DFT results

A two-dimensional crystal of Zr3SeS5 was studied in PBEsol (remark: doubtful: the cell and its end members may not have kept one structure), where its mixing enthalpy ΔH_mix with respect to ZrSe2 and ZrS2 in the same 2D structure equals -0.350 meV per atom.